r2SCAN on r2SCAN+rVV10 geometries predicts that a vacancy of O at the head-to-tail 90° domain wall on (101) in tetragonal PbTiO3 (charge state +2, defect at fractional coordinates (0.5, 0.5, 0) of the nonpolar parent cell, one defect per 89 Å² of domain wall) (remark: not checked against measurements; the periodic cell distorts the wall's potential step; uncorrected for its images' field, which can attract the wall; a lower bound) has a ΔE_barrier for the DW to pass the defect, overall, easier direction of 0.217 eV and a maximum cumulative energy rise as the domain wall passes the defect, harder direction of 0.483 eV.
r2SCAN on r2SCAN+rVV10 geometries predicts that wurtzite AlN with a V_Al–O_N pair at the 180° (21-30) domain boundary (kinked IDB*, kink spacing 2½ cells, migrating by kink motion, charge state -2, defect at fractional coordinates (0.333, 0.667, 0) and (-0.333, 0.333, 0) of the nonpolar parent cell, one defect per 82 Å² of wall) (remark: not checked against measurements; uncorrected for its images' field, which can attract the wall) has a ΔE_barrier for the DW to pass the defect, overall, easier direction of 1.660 eV and a maximum cumulative energy rise as the domain wall passes the defect, harder direction of 1.759 eV.
HSE06 on r2SCAN+rVV10 geometries predicts that wurtzite GaN with a V_Ga–O_N pair at the 180° (21-30) domain boundary (kinked IDB*, kink spacing 2½ cells, migrating by kink motion, charge state -2, defect at fractional coordinates (0.333, 0.667, 0) and (-0.333, 0.333, 0) of the nonpolar parent cell, one defect per 87 Å² of wall) (remark: not checked against measurements; uncorrected for its images' field, which can attract the wall) has a ΔE_barrier for the DW to pass the defect, overall, easier direction of 1.780 eV and a maximum cumulative energy rise as the domain wall passes the defect, harder direction of 1.906 eV.
r2SCAN on r2SCAN+rVV10 geometries gives an Mg_Al + O_N complex at the (11-20)-plane 180° domain wall in wurtzite AlN (IDB in the armchair configuration, complex in the 0 charge state occupying (0.333, 0.667, 0) and (-0.333, 0.333, 0) of the nonpolar parent structure, one every 107 Å² of wall, wall moves with no bowing or kinks allowed) (remark: not checked against measurements) a ΔE_barrier for the DW to pass the defect, overall, easier direction of 2.150 eV, a maximum cumulative energy rise as the domain wall passes the defect, harder direction of 2.164 eV and a domain-wall motion barrier without the defect, for the same wall area of 2.048 eV.
HSE06 on r2SCAN+rVV10 geometries predicts that V_O at the 180° (010) DW in polar o-phase HfO2 (Pca2_1) (with the tetragonal pattern kept and the polar layers in register, at -1% biaxial strain across the polar axis, charge +2, defect at (0.25, 0.75, 0.25) of the non-polar parent's cell, 3-fold O site, one defect per 53 Å² of wall, wall moving with oxygen staying in its cation tetrahedron) (remark: not checked against measurements; the wall slides freely from some places; uncorrected for its images' field, which can attract the wall) has a ΔE_barrier for the DW to pass the defect, overall, easier direction of 0.771 eV and a maximum cumulative energy rise as the domain wall passes the defect, harder direction of 0.792 eV.
PBEsol on r2SCAN+rVV10 geometries predicts that polar orthorhombic Pca2₁ ZrO2 with Al on an Zr site paired with a vacant O site at the 180° domain wall on (100) (with the tetragonal pattern reversed and the polar layers in register, charge +1, defect at (0, 0, 0) and (0.25, -0.25, 0.25) of the non-polar parent's cell, 3-fold O site, one defect per 51 Å² of wall, wall moving with oxygen crossing the cation plane) (remark: not checked against measurements; the defect changes its form as the wall passes; a layer can be half reversed, so the wall's places are only nominal; uncorrected for its images' field, which can attract the wall) has a ΔE_barrier for the DW to pass the defect, overall, easier direction of 1.038 eV and a maximum cumulative energy rise as the domain wall passes the defect, harder direction of 1.305 eV.
PBEsol on r2SCAN+rVV10 geometries predicts that the boron–scandium pair on the aluminum sublattice at the 180-degree (21-30) domain wall in wurtzite-type AlN (kinked IDB*, kink spacing 2½ cells, migrating by kink motion, charge state 0, defect at fractional coordinates (0.333, 0.667, 0) and (-0.333, 0.333, -0.5) of the nonpolar parent cell, one defect per 82 Å² of wall) (remark: not checked against measurements) has a ΔE_barrier for the DW to pass the defect, overall, easier direction of 1.091 eV, a maximum cumulative energy rise as the domain wall passes the defect, harder direction of 1.210 eV and a domain-wall motion barrier without the defect, for the same wall area of 0.940 eV.
r2SCAN+rVV10 gives La in place of Zr at the 180° domain wall on (100) in polar orthorhombic (Pca21) ZrO2 (with the tetragonal pattern kept and the polar layers in register, charge -1, defect at (0, 0, 0) of the non-polar parent's cell, one defect per 51 Å² of wall, wall moving with oxygen staying in its cation tetrahedron) (remark: not checked against measurements; the wall slides freely from some places; the fixed cell favours places midway through a step; depends on the cell's width; uncorrected for its images' field, which can attract the wall) a ΔE_barrier for the DW to pass the defect, overall, easier direction of 0.325 eV and a maximum cumulative energy rise as the domain wall passes the defect, harder direction of 0.333 eV.
r2SCAN+rVV10 predicts that silicon substituted on the hafnium site at the 180° domain wall on (100) in ferroelectric Pca2_1 Hf0.5Zr0.5O2 (wall propagation with O ions staying in their original cation tetrahedra, tetragonal pattern conserved, in-register polar layers, layer-by-layer cation alternation along the c axis, defect in charge state 0 at (0, 0, 0) of the nonpolar parent phase's cell, 1 defect per 51 Å² of domain wall) (remark: not checked against measurements; the defect partly reverses its neighbours; the wall slides freely from some places; the fixed cell favours places midway through a step; depends on the cell's width) has a ΔE_barrier for the DW to pass the defect, overall, easier direction of 0.650 eV and a maximum cumulative energy rise as the domain wall passes the defect, harder direction of 0.664 eV.
HSE06 on r2SCAN+rVV10 geometries predicts that polar orthorhombic Pca2₁ HfO2 with Y on an Hf site paired with a vacant O site at the 180° domain wall on (100) (same tetragonal distortion in both domains, no polar-layer offset, q = +1, complex at nonpolar parent coordinates (0.5, 0, 0.5) and (0.25, -0.25, 0.75), 3-coordinate O site, 51 Å² of DW per complex, DW motion without O leaving its cation tetrahedron) (remark: not checked against measurements; the wall slides freely from some places; the fixed cell favours places midway through a step; depends on the cell's width; a well on the path isn't counted; uncorrected for its images' field, which can attract the wall) has a ΔE_barrier for the DW to pass the defect, overall, easier direction of 0.787 eV and a maximum cumulative energy rise as the domain wall passes the defect, harder direction of 0.914 eV.
LDA on r2SCAN+rVV10 geometries predicts that Al replacing a host Hf atom at the head-to-tail 90° domain wall lying in the (011) plane of orthorhombic HfO2 (Pca2_1, No. 29) (domains related by the b/c axis swap (a,c,b), defect charge -1, position (0.5, 0.5, 0) in the non-polar parent unit cell, 74 Å² of wall per defect, wall motion without O leaving its cation tetrahedron) (remark: not checked against measurements; the periodic cell distorts the wall's potential step; the wall slides freely from some places; only estimated from the clean wall's barrier; uncorrected for its images' field, which can attract the wall) has a ΔE_barrier for the DW to pass the defect, overall, easier direction of 0.293 eV and a maximum cumulative energy rise as the domain wall passes the defect, harder direction of 0.316 eV.
PBEsol on r2SCAN+rVV10 geometries gives polar orthorhombic Pca2₁ Hf0.5Zr0.5O2 with Y on an Hf site paired with a vacant O site at the 180° domain wall on (010) (cations ordered in alternating (001) layers, Pbca-type wall reversing the tetragonal pattern but keeping polar-layer registry, q = +1 complex involving a 3-coordinate O site, at (0, 0, 0) and (-0.25, -0.25, -0.25) in the paraelectric parent cell, one per 53 Å² of wall, switching path with O going through the cation plane) (remark: not checked against measurements; a lower path may be missing; a well on the path isn't counted; uncorrected for its images' field, which can attract the wall) a ΔE_barrier for the DW to pass the defect, overall, easier direction of 0.817 eV and a maximum cumulative energy rise as the domain wall passes the defect, harder direction of 1.459 eV.
r2SCAN on r2SCAN+rVV10 geometries gives Ce replacing a host Hf atom at the head-to-tail 90° domain wall lying in the (011) plane of orthorhombic HfO2 (Pca2_1, No. 29) (domains related by the b/c axis swap (a,c,b), defect charge 0, position (0, 0, 0) in the non-polar parent unit cell, 74 Å² of wall per defect, wall motion without O leaving its cation tetrahedron) (remark: not checked against measurements; the wall slides freely from some places) a ΔE_barrier for the DW to pass the defect, overall, easier direction of 0.145 eV and a maximum cumulative energy rise as the domain wall passes the defect, harder direction of 0.221 eV.
r2SCAN on r2SCAN+rVV10 geometries predicts that Sr in place of Hf at the 180° domain wall on (100) in polar orthorhombic (Pca21) HfO2 (with the tetragonal pattern kept and the polar layers in register, charge -2, defect at (0, 0, 0) of the non-polar parent's cell, one defect per 51 Å² of wall, wall moving with oxygen staying in its cation tetrahedron) (remark: not checked against measurements; the fixed cell favours places midway through a step; depends on the cell's width; uncorrected for its images' field, which can attract the wall) has a ΔE_barrier for the DW to pass the defect, overall, easier direction of 0.504 eV and a maximum cumulative energy rise as the domain wall passes the defect, harder direction of 0.513 eV.
r2SCAN+rVV10 predicts that La in place of Hf at the head-to-tail 90° domain wall on (011) in polar orthorhombic (Pca21) Hf0.5Zr0.5O2 (a twin that exchanges b and c, by the operation (a,c,b), cations ordered in planes that alternate along a, charge -1, defect at (0, 0, 0) of the non-polar parent's cell, one defect per 75 Å² of wall, wall moving with oxygen staying in its cation tetrahedron) (remark: not checked against measurements; the periodic cell distorts the wall's potential step; the wall slides freely from some places; uncorrected for its images' field, which can attract the wall) has a ΔE_barrier for the DW to pass the defect, overall, easier direction of 0.299 eV and a maximum cumulative energy rise as the domain wall passes the defect, harder direction of 0.479 eV.
PBEsol on r2SCAN+rVV10 geometries gives the magnesium–hafnium pair on the aluminum sublattice at the 180-degree (21-30) domain wall in wurtzite-type AlN (kinked IDB*, kink spacing 2½ cells, migrating by kink motion, charge state 0, defect at fractional coordinates (0.333, 0.667, 0) and (-0.333, 0.333, -0.5) of the nonpolar parent cell, one defect per 82 Å² of wall) (remark: not checked against measurements) a ΔE_barrier for the DW to pass the defect, overall, easier direction of 1.031 eV, a maximum cumulative energy rise as the domain wall passes the defect, harder direction of 1.162 eV and a domain-wall motion barrier without the defect, for the same wall area of 0.940 eV.
r2SCAN on r2SCAN+rVV10 geometries gives V_O at the 180° (100) DW in polar o-phase Hf0.5Zr0.5O2 (Pca2_1) (for a defect in the +2 charge state on the 3-fold oxygen site at (0.25, 0.75, 0.25) of the nonpolar parent cell, one per 51 Å² of wall, cation layers alternating along c, tetragonal distortion unreversed, polar layers in registry, wall advancing without O leaving its cation tetrahedron) (remark: not checked against measurements; the defect changes its form as the wall passes; a layer can be half reversed, so the wall's places are only nominal; the periodic cell distorts the wall's potential step; the wall slides freely from some places; the fixed cell favours places midway through a step; depends on the cell's width; a well on the path isn't counted; uncorrected for its images' field, which can attract the wall) a ΔE_barrier for the DW to pass the defect, overall, easier direction of 1.042 eV and a maximum cumulative energy rise as the domain wall passes the defect, harder direction of 1.109 eV.
LDA on r2SCAN+rVV10 geometries gives Sc in place of Al paired with Sc in place of Al at the 180° domain wall on (21-30) in wurtzite AlN (an IDB* with a kink every 2½ cells, whose step moves those kinks, charge 0, defect at (0.333, 0.667, 0) and (-0.667, -0.333, 0) of the non-polar parent's cell, one defect per 123 Å² of wall) (remark: not checked against measurements) a ΔE_barrier for the DW to pass the defect, overall, easier direction of 1.522 eV, a maximum cumulative energy rise as the domain wall passes the defect, harder direction of 1.531 eV and a domain-wall motion barrier without the defect, for the same wall area of 1.448 eV.
r2SCAN on r2SCAN+rVV10 geometries gives B in place of Ga paired with Sc in place of Ga at the 180° domain wall on (10-10) in wurtzite GaN (the zigzag inversion boundary IDB*, charge 0, defect at (0.333, 0.667, 0) and (-0.667, -0.333, 0) of the non-polar parent's cell, one defect per 99 Å² of wall, wall moving held flat) (remark: not checked against measurements) a ΔE_barrier for the DW to pass the defect, overall, easier direction of 3.681 eV, a maximum cumulative energy rise as the domain wall passes the defect, harder direction of 3.681 eV and a domain-wall motion barrier without the defect, for the same wall area of 3.418 eV.
PBEsol on r2SCAN+rVV10 geometries predicts that two paired substitutional Sc on Ga sites at the 180° domain boundary on the (21-30) plane in wurtzite GaN (kinked IDB*, kink spacing 2½ cells, migrating by kink motion, charge state 0, defect at fractional coordinates (0.333, 0.667, 0) and (-0.667, -0.333, 0) of the nonpolar parent cell, one defect per 87 Å² of wall) (remark: not checked against measurements) has a ΔE_barrier for the DW to pass the defect, overall, easier direction of 1.214 eV, a maximum cumulative energy rise as the domain wall passes the defect, harder direction of 1.214 eV and a domain-wall motion barrier without the defect, for the same wall area of 1.095 eV.
PBEsol on r2SCAN+rVV10 geometries predicts that a complex of substitutional manganese on the titanium site and one oxygen vacancy at a (100) 180° domain wall in tetragonal PbTiO3 (a and b fixed to the SrTiO3 lattice, charge state 0, defect pair at (0.5, 0.5, 0.5) and (0.5, 0.5, 0) in the nonpolar parent cell, wall area 65 Å² per pair, wall kept planar during motion) (remark: not checked against measurements; the defect partly reverses its neighbours; the wall slides freely from some places) has a ΔE_barrier for the DW to pass the defect, overall, easier direction of 0.429 eV and a maximum cumulative energy rise as the domain wall passes the defect, harder direction of 0.614 eV.
LDA on r2SCAN+rVV10 geometries gives polar orthorhombic Pca2₁ ZrO2 with Y on an Zr site paired with a vacant O site at the 180° domain wall on (010) (same tetragonal distortion in both domains, no polar-layer offset, q = +1, complex at nonpolar parent coordinates (0, 0, 0) and (-0.25, -0.25, 0.25), 3-coordinate O site, 54 Å² of DW per complex, DW motion without O leaving its cation tetrahedron) (remark: not checked against measurements; the wall slides freely from some places; only estimated from the clean wall's barrier; uncorrected for its images' field, which can attract the wall) a ΔE_barrier for the DW to pass the defect, overall, easier direction of 1.262 eV and a maximum cumulative energy rise as the domain wall passes the defect, harder direction of 1.276 eV.
r2SCAN on r2SCAN+rVV10 geometries predicts that the F-on-O substitution at the (101) wall between head-to-tail 90° domains in tetragonal PbTiO3 (charge state +1, defect at fractional coordinates (0.5, 0.5, 0) of the nonpolar parent cell, one defect per 89 Å² of domain wall) (remark: not checked against measurements; the periodic cell distorts the wall's potential step; uncorrected for its images' field, which can attract the wall; a lower bound) has a ΔE_barrier for the DW to pass the defect, overall, easier direction of 0.275 eV and a maximum cumulative energy rise as the domain wall passes the defect, harder direction of 0.285 eV.
HSE06 on r2SCAN+rVV10 geometries gives polar orthorhombic Pca2₁ Hf0.5Zr0.5O2 with Al on an Hf site paired with a vacant O site at the 180° domain wall on (010) (charge state +1, 3-fold O site, defect positions (0, 0, 0) and (0.25, -0.25, 0.25) in the cell of the nonpolar parent phase, alternating cation layers along c, tetragonal pattern and polar-layer registry preserved, 1 defect/53 Å² of wall, O atoms stay in their cation tetrahedra as the wall advances) (remark: not checked against measurements; the defect partly reverses its neighbours; the wall slides freely from some places; only estimated from the clean wall's barrier; uncorrected for its images' field, which can attract the wall) a ΔE_barrier for the DW to pass the defect, overall, easier direction of 0.423 eV and a maximum cumulative energy rise as the domain wall passes the defect, harder direction of 0.994 eV.
PBEsol on r2SCAN+rVV10 geometries predicts that silicon substituted on the hafnium site at the 180° domain wall on (010) in ferroelectric Pca2_1 HfO2 (with the tetragonal pattern kept and the polar layers in register, at -1% biaxial strain across the polar axis, charge 0, defect at (0, 0, 0) of the non-polar parent's cell, one defect per 53 Å² of wall, wall moving with oxygen staying in its cation tetrahedron) (remark: not checked against measurements; the wall slides freely from some places) has a ΔE_barrier for the DW to pass the defect, overall, easier direction of 0.885 eV and a maximum cumulative energy rise as the domain wall passes the defect, harder direction of 0.887 eV.
LDA on r2SCAN+rVV10 geometries gives an Si_Al + C_N complex at the (21-30)-plane 180° domain wall in wurtzite AlN (kinked IDB*, kink spacing 2½ cells, migrating by kink motion, charge state 0, defect at fractional coordinates (0.333, 0.667, 0) and (-0.333, 0.333, 0) of the nonpolar parent cell, one defect per 82 Å² of wall) (remark: not checked against measurements) a ΔE_barrier for the DW to pass the defect, overall, easier direction of 1.404 eV, a maximum cumulative energy rise as the domain wall passes the defect, harder direction of 1.473 eV and a domain-wall motion barrier without the defect, for the same wall area of 0.976 eV.
r2SCAN on r2SCAN+rVV10 geometries gives the In-on-Ti substitution at the (101) wall between head-to-tail 90° domains in tetragonal PbTiO3 (charge state -1, defect at fractional coordinates (0.5, 0.5, 0.5) of the nonpolar parent cell, one defect per 89 Å² of domain wall) (remark: not checked against measurements; the periodic cell distorts the wall's potential step; uncorrected for its images' field, which can attract the wall; a lower bound) a ΔE_barrier for the DW to pass the defect, overall, easier direction of 0.178 eV and a maximum cumulative energy rise as the domain wall passes the defect, harder direction of 0.178 eV.
HSE06 on r2SCAN+rVV10 geometries gives fluorine substituted on the oxygen site at the 180° domain wall on (100) in ferroelectric Pca2_1 HfO2 (with the tetragonal pattern reversed and the polar layers in register, charge +1, defect at (0.25, 0.75, 0.25) of the non-polar parent's cell, 3-fold O site, one defect per 51 Å² of wall, wall moving with oxygen crossing the cation plane) (remark: not checked against measurements; the wall slides freely from some places; uncorrected for its images' field, which can attract the wall) a ΔE_barrier for the DW to pass the defect, overall, easier direction of 0.435 eV and a maximum cumulative energy rise as the domain wall passes the defect, harder direction of 0.439 eV.